Computed values

According to r2SCAN+rVV10, the reaction HfCp2Me2 → Hf(C5H5)2Me* + Me* (HfCp2Me2 = bis(cyclopentadienyl)dimethylhafnium) at a full inhibitor layer of aniline (bound by aniline → C6H6N* + ½ H2; 2.7 per nm²) on bare W(110) (1.48 nm² cell) (remark: not checked against measurements; from a constrained structure, not a true saddle; its electronic state is in doubt) has an apparent barrier (transition state vs. separated reactants) of 2.58 eV and a transition-state energy relative to the adsorbed state of 3.43 eV. At the transition-state theory on rev-vdW-DF2//r2SCAN+rVV10 level, the reaction C5H13O2Si* + H* → C3H8 + C2H6O2Si* at a full inhibitor layer of trimethoxy(propyl)silane (bound by Si(nPr)(OMe)3 + H* → SiC5H13O2* + CH4O; 2.0 per nm²) on amorphous WO3 with 4.1 × 10¹⁴ OH/cm² (model of W native oxide) (supercell area of 1.46 nm²) (remark: r2SCAN+rVV10 missed its lab check on layers' densities and losses; a higher saddle may lie on the way; a lower path may exist; one patch of a glass that a learned potential made; with estimated vibrations) shows a decadic logarithm of the rate constant for the forward step in s⁻¹ at 250 °C of -6.4. According to r2SCAN+rVV10, the reaction Mo(cht)(CO)2* + H2 → MoH(CO)2(cht·H)* on Cu2O(100) with 5.6 bridging OH per nm² (a model of copper's native oxide), carrying the product of Mo(cht)(CO)3 → Mo(cht)(CO)2* + CO (supercell area of 1.43 nm²) (remark: not checked against measurements; the reference surface relaxed to a lower form) has a transition-state energy relative to the adsorbed state of 1.17 eV, an apparent barrier (transition state vs. separated reactants) of 1.07 eV and a ΔE_rxn (separated reactants → adsorbed products) of 0.47 eV. According to r2SCAN+rVV10, the reaction [C8H17O3P]H* + MoCl5 → [C8H17O3P]MoCl4* + HCl at a full inhibitor layer of octylphosphonic acid (bound by OctPO3H2 → PC8H18O3* + ½ H2; 5.0 per nm²), less one molecule per cell, on bare (100) face of TiN (supercell area of 1.78 nm²) (remark: an unconfirmed saddle) has a d(H–Cl) of the reacting pair at the TS of 1.56 Å, a d(Mo–O) of the reacting pair at the TS of 2.38 Å, a d(O–H) of the reacting pair at the TS of 1.16 Å and a d(Mo–Cl) of the reacting pair at the TS of 3.16 Å.